First-principles data

Compound	System	Functional	Remark	Result
clean W(110)	reaction C3H7O* + H2 → iPrOH + H* at a full inhibitor layer of isopropanol (bound by iPrOH → C3H7O* + ½ H2; 4.0 per nm²), 1.48 nm² cell, gas at 10 Pa	transition-state theory on optB88-vdW//r2SCAN+rVV10	r2SCAN+rVV10 missed its lab check on layers' densities and losses; a barrierless path may exist; a higher saddle may lie on the way	log10 of the reverse rate constant in s⁻¹ (250 °C) 12.4; log10 of the reaction probability per collision (250 °C) -7.5
bare Ru(10-10)	reaction RuO4 → RuO3* + O*, 0.92 nm² cell, gas at 10 Pa	transition-state theory on rev-vdW-DF2//r2SCAN+rVV10	this method missed its lab check on sticking probabilities; a higher saddle may lie on the way; its electronic state is in doubt; other bonds change too; r2SCAN+rVV10's magnetism here may be an artefact	log10 of the reverse rate constant in s⁻¹ (250 °C) 10.0
clean Cu(111)	reaction [C5H7O2]* + AlMe2(OiPr) → Me* + [C5H7O2]AlMe(OiPr)* (AlMe2(OiPr) = isopropoxodimethylaluminium) at a full inhibitor layer of acetylacetone (enol) (bound by Hacac → C5H7O2* + ½ H2; 2.7 per nm²), 1.48 nm² cell, gas at 10 Pa	transition-state theory on rev-vdW-DF2//r2SCAN+rVV10	not checked against measurements; a product has no bond to the surface, and might desorb; from a constrained structure, not a true saddle; with estimated vibrations	log10 of the reverse rate constant in s⁻¹ (250 °C) 1.5
a-HfO2 with 6.7 F/nm²	reaction F* + HfCl4 → Cl* + HfFCl3, 1.19 nm² cell, gas at 10 Pa	transition-state theory on rev-vdW-DF2//r2SCAN+rVV10	this method missed its lab check on sticking probabilities; one patch of a glass that a learned potential made; the saddle may be that of another motion; the slab has a lower form	log10 of the reverse rate constant in s⁻¹ (250 °C) 8.1
TiN(100) (clean surface)	reaction RuO4 → RuO3* + O* at a full inhibitor layer of 2,2,6,6-tetramethyl-3,5-heptanedione (enol) (bound by Hthd → C11H19O2* + ½ H2; 1.7 per nm²), less one molecule per cell,, 1.78 nm² cell, gas at 10 Pa	transition-state theory on r2SCAN+rVV10	not checked against measurements; from a constrained structure, not a true saddle; its electronic state is in doubt; other bonds change too; with estimated vibrations	log10 of the reverse rate constant in s⁻¹ (250 °C) -2.0; log10 of the reaction probability per collision (250 °C) 0.0